{"formula": "amorphous In-Ga-Zn-O (In:Ga:Zn = 3:1:2)", "case": "O atom (bonded to 3 In and 1 Ga at 1.89 to 2.37 Å), quenched structure 2, no defects", "xc": "LAK on r2SCAN geometries", "remark": "such values missed their lab check; a learned potential made the glass; the sign means little, as η is near 1", "¹⁷O quadrupolar coupling constant C_Q [MHz]": 2.35}
{"formula": "amorphous In-Ga-Zn oxide (In:Ga:Zn = 1:3:2)", "case": "O atom (bonded to 1 In and 2 Ga; 2.54 Å from the defect) at an O vacancy holding two H (charge 0; as two H on metals; the missing O was bonded to 2 In, 1 Ga and 1 Zn; nearest metals In at 1.6 Å, Ga at 1.8 Å, Zn at 2.7 Å, In at 3.3 Å and Ga at 3.8 Å)", "xc": "r2SCAN meta-GGA", "remark": "such values missed their lab check; a learned potential made the glass; the structure isn't a minimum in HSE06; includes a lasting rearrangement of the glass", "¹⁷O quadrupolar coupling constant C_Q [MHz]": -3.62, "η (EFG)": 0.35}
{"formula": "a-InGaZnO4 model prepared by cooling at 270 K/ps", "case": "O atom (bonded to 2 Ga and 2 Zn; 3.95 Å from the defect) at an O vacancy (charge 0; the missing O was bonded to 2 In, 1 Ga and 1 Zn; nearest metals Zn at 1.8 Å, In at 1.9 Å, In at 2.7 Å, Ga at 3.3 Å and Ga at 3.5 Å)", "xc": "LAK on r2SCAN geometries", "remark": "such values missed their lab check; a learned potential made the glass; includes a lasting rearrangement of the glass; the sign means little, as η is near 1", "¹⁷O quadrupolar coupling constant C_Q [MHz]": 2.76}
{"formula": "amorphous In-Ga-Zn-O (In:Ga:Zn = 4:2:3)", "case": "O atom (bonded to 3 In and 1 Zn; 3.32 Å from the defect) at interstitial H (charge -1; as H on metal; nearest metals Zn at 1.6 Å, In at 2.1 Å, In at 2.9 Å, In at 3.0 Å and In at 3.1 Å)", "xc": "HSE06 on r2SCAN geometries", "remark": "such values missed their lab check; a learned potential made the glass; usually not the lowest form at this charge", "¹⁷O quadrupolar coupling constant C_Q [MHz]": 2.24}
{"formula": "amorphous In-Ga-Zn-O (In:Ga:Zn = 2:1:2)", "case": "O atom (bonded to 1 In and 3 Zn at 1.92 to 2.05 Å), quenched structure 1, no defects", "xc": "r2SCAN meta-GGA", "remark": "such values missed their lab check; a learned potential made the glass", "¹⁷O quadrupolar coupling constant C_Q [MHz]": 1.57, "η (EFG)": 0.89}
{"formula": "amorphous In-Ga-Zn-O (In:Ga:Zn = 1:1:2)", "case": "O atom (bonded to 1 In and 3 Zn at 1.94 to 2.06 Å), quenched structure 3, no defects", "xc": "r2SCAN with semicore states", "remark": "such values missed their lab check; a learned potential made the glass; the sign means little, as η is near 1", "¹⁷O quadrupolar coupling constant C_Q [MHz]": 2.53}
{"formula": "amorphous In-Ga-Zn-O (In:Ga:Zn = 2:1:1)", "case": "O atom (bonded to 3 In at 2.05 to 2.11 Å), quenched structure 3, no defects", "xc": "HSE06 on r2SCAN geometries", "remark": "such values missed their lab check; a learned potential made the glass", "¹⁷O quadrupolar coupling constant C_Q [MHz]": 5.61}
{"formula": "amorphous In-Ga-Zn oxide (In:Ga:Zn = 1:3:6)", "case": "O atom (bonded to 1 In, 2 Ga and 1 Zn; 2.71 Å from the defect) at interstitial H (charge +1; as a hydroxyl; nearest metals Ga at 2.4 Å, Zn at 2.4 Å, Ga at 2.6 Å, In at 2.9 Å and Ga at 3.1 Å)", "xc": "LAK on r2SCAN geometries", "remark": "such values missed their lab check; a learned potential made the glass", "¹⁷O quadrupolar coupling constant C_Q [MHz]": 2.32}